Calculated properties

CoNi2Al3 (P-3m1), (10-10) surface plane, 10.5 Å thick | GGA-PBEsol | mean density of states in a window of roughly ±0.2 eV centred on EF: 0.653 states/eV per atom
LaYTe6 (Amm2), sheet, 1 layer | PET-OMAD-S (machine-learned potential) (remark: doubtful: it includes the strain energy of another functional's geometry) | E_f: -0.9 eV atom⁻¹
xenotime yttrium phosphate (I4_1/amd), (110) surface plane, 7.3 Å thick | r2SCAN+rVV10 | ionization potential (IP): 7.6 eV
Ga3AsSb2 (Imm2), (010) surface plane, 6.3 Å thick | GGA-PBEsol (remark: doubtful) | WF: 4.8 eV
rock-salt lead selenide | r²SCAN | unit cell dimension a: 6.182 angstrom | density: 8.046 g/cm^3 | avg. NN distance rNN: 3.091 angstrom | average distance from Se to its 6 nearest neighbors: 3.091 angstrom; vs experiment: a = 6.12 Å (cF8), density 8.26 g/cm³ (rock salt)
AlTaO4 (Cmmm) | GGA-PBEsol | unit cell dimension a: 6.390 angstrom | lattice parameter b: 6.517 angstrom | lattice parameter c: 2.983 angstrom
Zn8S7Te (P3m1), Ga_Zn center (site 6 of 8), 12.5% Ga substitution | PBE+D3 | calculated E_LUMO − E_HOMO: 0.000 eV
Ti (Cmmm), Hf substituting for Ti (14-fold site), under +3% of biaxial strain in the (10-10) plane, 1 in 36 | r²SCAN | mean density of states in a window of roughly ±0.4 eV centred on EF: 1.028 states/eV per atom
InGaAs2 (P3m1), (11-20) surface, 10.5 Å film | SevenNet-l3i5 (machine-learned potential) | specific surface energy: 0.4 J/m²
Pb3S2Se (Immm), (001) surface plane, 19.0 Å thick | r²SCAN | ionization potential (IP): 4.3 eV
AlSc2N3 (I4/mmm), (001) surface plane, 13.1 Å thick | GGA-PBEsol (remark: doubtful: the gap is so narrow that the bands may be crossed or inverted) | calculated smallest valence-to-conduction band gap at the same k-point: 0.062 eV
Li3Mg (Fm-3m) | GGA-PBEsol | bulk modulus B: 19 GPa
wurtzite MgSe (P63mc), (10-10) surface, 14.6 Å film | PBE+D3(BJ) | calculated smallest valence-to-conduction band gap at the same k-point: 2.642 eV; vs experiment: bulk MgSe (zincblende, F-43m): band gap 4.0 eV
Pt2GeSi (Pmc2_1) | PET-MAD-S 1.6 (machine-learned potential) (remark: without LO-TO splitting) | ω_max(Γ): 360 cm-1
GaAl4As5 (Cm), neutral Al_i center, relative to the pure elements, supercell of 30 atoms | MACE-MPA-0 (machine-learned potential) | E_form: 2.0 eV
BiSb5Se3Te6 (Cm), atomically thin sheet, 1L | PBEsol+D3 | ionization potential (IP): 5.0 eV
CaCu5-type LaCo5 (P6/mmm) | GGA-PBEsol | magnetic moment: 1.1 μB per atom; vs experiment: saturation moment per atom 1.18 μB (CaCu5 type, 4.2 K)
ZnO (F-43m) | GGA-PBEsol | bulk modulus B: 145 GPa; vs experiment: ZnO (wurtzite, P63mc): bulk modulus 143 GPa
AgCu2Sn (Cmcm), (001) surface plane, 6.6 Å thick | DFT-LDA | WF: 4.9 eV
Si4CGe3 (Amm2) | GFN1-xTB (tight binding) | mean density of states in a window of roughly ±0.4 eV centred on EF: 0.161 states/eV per atom
In3Ga2AlN6 (Cm) | PBE0 | calculated max. energy gap near EF: 2.480 eV | calculated E_LUMO − E_HOMO: 2.480 eV
Cs3RbAs4O8 (Pm) | r²SCAN (remark: doubtful) | directionally averaged hole effective mass (harmonic mean): 4.042 m₀
PtNiGe2 (Pmn2_1), (100) surface plane, 5.4 Å thick | GGA-PBEsol | avg. NN distance rNN: 2.375 angstrom | film thickness measured between the outermost atomic centers: 3.632 angstrom | minimum atomic pair distance r_min: 2.299 angstrom
tantalum nitride (P6_3/mmc), Mn_Ta center (site 1 of 2), sublattice concentration 1/16 | GGA-PBE | unit cell dimension a: 2.931 angstrom | lattice parameter c: 11.64 angstrom | average distance from the dopant site to its 6 nearest neighbors: 2.253 angstrom | relative change in volume per atom: -0.902 %
1T-TaS2 (P-3m1), sheet, 5 layers | r²SCAN | mean density of states in a window of roughly ±0.2 eV centred on EF: 0.515 states/eV per atom
AuGaO3 (Cc) | GGA-PBEsol | volume per atom: 12 Å³ per atom
SnBiSbSe4 (R3m), neutral v_Bi center, simulation box of 28 atoms | r²SCAN | calculated max. energy gap near EF: 0.478 eV | calculated E_LUMO − E_HOMO: 0.000 eV
BaMnGe (P4/nmm), Ca_Ba center, 25% Ca substitution | DFT-LDA | mean density of states in a window of roughly ±0.4 eV centred on EF: 0.841 states/eV per atom | spin polarization near the Fermi level: -21.10 % | net spin magnetic moment per cell: 7.715 μ_B | maximum spin magnetic moment on a single atom: 2.019 μ_B
WGeSi (I4mm), Sb_Ge center, sublattice concentration 1/9 | GGA-PBEsol | mean density of states in a window of roughly ±0.4 eV centred on EF: 0.208 states/eV per atom
NbSnS4 (P2/m) | optB88-vdW | E_f: -0.8 eV atom⁻¹
WMoS4 (Cm), sheet, 2 layers | r2SCAN+D3(BJ) (remark: doubtful) | EA: 4.2 eV
Mg3MnO4 (Pm-3m) | GGA-PBEsol | maximum spin magnetic moment on a single atom: 4.245 μ_B